Simulation summary

Calculations on SnAlSe (P4/nmm, no. 129) with HSE06 (remark: doubtful: the cell is unstable against strain in DFT) yield a c11 of 66.18 GPa, a c12 of 77.63 GPa, a c13 of 24.29 GPa, a c33 of 69.88 GPa and a c44 of -4.56 GPa. With LDA, we obtain for MgPt5 (Cmmm, no. 65) (remark: doubtful: it includes the strain energy of another functional's geometry) a formation energy from the elements of -0.4 eV/atom.